Simulation summary

| Formula | Space group | Case | Method | Result |
|---|---|---|---|---|
| Sc3SeS2 | P-3m1 | - | anisotropic Eliashberg theory in r²SCAN | anisotropic Eliashberg T_c (r2SCAN) 7.4 K |
| In₄Ge₄Si₄AsP₃ | P2₁ | - | r²SCAN+rVV10 | net magnetization 0.00 μB/atom |
| TiBeSi | Pnma | - | r2SCAN | heat of formation -0.59 eV atom⁻¹ |
| ScMgRuAu | F-43m | - | PBEsol | net magnetization 0.00 μB/atom |
| Mg₆NbO₈ | Cmmm | - | r²SCAN with independent particles and G0W0's gap, at 589 nm | birefringence at 589 nm (if below the direct band gap) 0.275; real part of the refractive index at 589 nm (provided the direct gap exceeds the photon energy) 1.90 |
| PtAu₃ | R-3m | - | r2SCAN | calculated band-gap energy 0.00 eV |
| AuVO₃ | Pm-3m | - | r2SCAN | majority-minus-minority spin polarisation of the current 0.00 %; ħω_p (minimum over directions) 1.43 eV; largest plasma energy ħω_p along any direction 1.43 eV; resistivity × mean free path (ρλ) 57.3 10⁻¹⁶ Ω m²; ρλ figure of merit along the optimum axis 57.3 10⁻¹⁶ Ω m²; ρλ figure of merit along the least favorable axis 57.3 10⁻¹⁶ Ω m² |
| Co₂Ni₂ZnSi₅ | P-3m1 | spin-orbit: if heavy | linear response in r²SCAN | electron-phonon coupling strength from r²SCAN with any correction for spin-orbit interaction 0.20 |
| VPt₃ | P6₃/mmc | - | r2SCAN | calculated band-gap energy 0.00 eV |
| Ba3SrZr4O12 | P42/nmc | - | r2SCAN | net magnetization 0.00 μB/atom |
| Sc7B8O3 | P-3m1 | - | r2SCAN | heat of formation -1.71 eV atom⁻¹ |
| Fe2Sn3Sb | Fmm2 | - | r2SCAN | bulk elastic modulus 76 GPa |
| NaCaAg₄ | F-43m | - | r2SCAN | elastic shear modulus 21 GPa; elastic modulus (E) 55 GPa |
| Pd₂TiO₆ | C2/m | - | r2SCAN | D_calc 5.99 g/cm^3; formation energy with respect to competing phases 23 meV atom⁻¹; cohesive energy of the solid 4.71 eV atom⁻¹ |
| Pd5CuHg3 | Cmmm | - | r2SCAN | bulk elastic modulus 141 GPa |
| LiZr2RhIrCuSn2 | R3m | temperature: 600, carriers: holes, doping: 19 | phonons at Γ and the response to a field (r²SCAN+rVV10) | low-frequency dielectric constant used as input to AMSET 36.7; effective phonon energy for polar optical scattering 19 meV |